Simulation summary

Within rev-vdW-DF2, MoOBr_ads → MoO_ads + Br_ads on silicon-terminated Mo5Si3(110) (remark: the barrier may be too low, as DFT didn't follow the whole path) is found to have a Mo-Br bond length in the transition state (breaking bond) of 3.51 angstrom, an imaginary frequency of the transition state (magnitude, rigid slab) of 50 cm-1, a transition-state net Bader charge of the adsorbate of -0.21 e and a ZPE correction to the forward barrier of 0.00 eV.